Computed values

With r2SCAN, we obtain for Mg2InSbO6 in R3 a phonon thermal conductivity κ<sub>ph</sub> in the direction where it is highest, from the Boltzmann equation with r2SCAN at 300 K of 12.30 W m⁻¹ K⁻¹.
Calculations on ilmenite-type ZnTiO3 in R-3 with r2SCAN yield a phonon thermal conductivity κ<sub>ph</sub> in the direction where it is highest, from the Boltzmann equation with r2SCAN at 300 K of 6.45 W m⁻¹ K⁻¹.
With r2SCAN, we obtain for hexagonal CaGa<sub>2</sub>P<sub>2</sub> in P6<sub>3</sub>/mmc, No. 194 a phonon thermal conductivity κ<sub>ph</sub> in the direction where it is highest, from the Boltzmann equation with r2SCAN at 300 K of 10.76 W m⁻¹ K⁻¹ and a r2SCAN isotope effect P = (κ<sub>pure</sub> − κ<sub>nat</sub>)/κ<sub>nat</sub> on the lattice thermal conductivity at 300 K of 2.5 %.
Calculations on monoclinic InAl<sub>2</sub>P<sub>3</sub> in Cc, No. 9 (temperature: 300) with r2SCAN yield a phonon thermal conductivity κ<sub>ph</sub> in the direction where it is highest, from the Boltzmann equation with r2SCAN at 300 K of 25.97 W m⁻¹ K⁻¹, an average lattice thermal conductivity κ<sub>L</sub> at 300 K without isotope scattering (Boltzmann transport equation, r2SCAN) of 24.48 W m⁻¹ K⁻¹, a four-phonon contribution to the total scattering rate of heat-carrying phonons at 300 K (BTE, r2SCAN) of 5.5 %, a phonon mean free path at 50% cumulative lattice thermal conductivity at 300 K (BTE, r2SCAN) of 532.7 nm, a κ<sub>L</sub> along a at 300 K (BTE, r2SCAN) of 25.59 W m⁻¹ K⁻¹ and a lattice contribution to the thermal conductivity along b at 300 K (Boltzmann transport, r2SCAN meta-GGA) of 21.86 W m⁻¹ K⁻¹.
With r2SCAN, we obtain for monoclinic Mg<sub>6</sub>Se<sub>5</sub>S in C2/m, No. 12 a phonon thermal conductivity κ<sub>ph</sub> in the direction where it is highest, from the Boltzmann equation with r2SCAN at 300 K of 5.48 W m⁻¹ K⁻¹.
Calculations on CdI2-type YbI2 in P-3m1 (temperature: 300) with r2SCAN+rVV10 yield a phonon thermal conductivity κ<sub>ph</sub> in the direction where it is highest, from the Boltzmann equation with r2SCAN at 300 K of 2.51 W m⁻¹ K⁻¹, an average lattice thermal conductivity κ<sub>L</sub> at 300 K without isotope scattering (Boltzmann transport equation, r2SCAN) of 1.88 W m⁻¹ K⁻¹, a four-phonon contribution to the total scattering rate of heat-carrying phonons at 300 K (BTE, r2SCAN) of 13.0 %, a phonon mean free path at 50% cumulative lattice thermal conductivity at 300 K (BTE, r2SCAN) of 25.9 nm, a κ<sub>L</sub> along a at 300 K (BTE, r2SCAN) of 2.51 W m⁻¹ K⁻¹ and a lattice contribution to the thermal conductivity along b at 300 K (Boltzmann transport, r2SCAN meta-GGA) of 2.51 W m⁻¹ K⁻¹.
With r2SCAN+rVV10, we obtain for Ba2ZnSb2 in Ibam a phonon thermal conductivity κ<sub>ph</sub> in the direction where it is highest, from the Boltzmann equation with r2SCAN at 300 K of 1.96 W m⁻¹ K⁻¹.
Calculations on orthorhombic silicon monotelluride (SiTe) in Cmc2<sub>1</sub>, No. 36 with r2SCAN+D4 yield a phonon thermal conductivity κ<sub>ph</sub> in the direction where it is highest, from the Boltzmann equation with r2SCAN at 300 K of 14.19 W m⁻¹ K⁻¹ and an increase in lattice thermal conductivity on isotopic purification at 300 K (dispersion-corrected r2SCAN) of 4.9 %.
With r2SCAN, we obtain for monoclinic Mg<sub>2</sub>NbN<sub>3</sub> in P2<sub>1</sub>/c, No. 14 (temperature: 300) a phonon thermal conductivity κ<sub>ph</sub> in the direction where it is highest, from the Boltzmann equation with r2SCAN at 300 K of 7.37 W m⁻¹ K⁻¹, an average lattice thermal conductivity κ<sub>L</sub> at 300 K without isotope scattering (Boltzmann transport equation, r2SCAN) of 6.89 W m⁻¹ K⁻¹, a four-phonon contribution to the total scattering rate of heat-carrying phonons at 300 K (BTE, r2SCAN) of 6.5 %, a phonon mean free path at 50% cumulative lattice thermal conductivity at 300 K (BTE, r2SCAN) of 58.2 nm, a κ<sub>L</sub> along a at 300 K (BTE, r2SCAN) of 6.47 W m⁻¹ K⁻¹ and a lattice contribution to the thermal conductivity along b at 300 K (Boltzmann transport, r2SCAN meta-GGA) of 7.37 W m⁻¹ K⁻¹.
Calculations on rhombohedral ordered ZnSe<sub>0.75</sub>S<sub>0.25</sub> in R3m, No. 160 with r2SCAN+rVV10 yield a phonon thermal conductivity κ<sub>ph</sub> in the direction where it is highest, from the Boltzmann equation with r2SCAN at 300 K of 16.94 W m⁻¹ K⁻¹.
Calculations on orthorhombic Cd<sub>3</sub>BeO<sub>4</sub> in Pmn2<sub>1</sub>, No. 31 with r2SCAN yield a phonon thermal conductivity κ<sub>ph</sub> in the direction where it is highest, from the Boltzmann equation with r2SCAN at 300 K of 5.69 W m⁻¹ K⁻¹.
Calculations on cubic Ba<sub>6</sub>ZrS<sub>8</sub> in Fm-3m, No. 225 with r2SCAN yield a phonon thermal conductivity κ<sub>ph</sub> in the direction where it is highest, from the Boltzmann equation with r2SCAN at 300 K of 2.43 W m⁻¹ K⁻¹.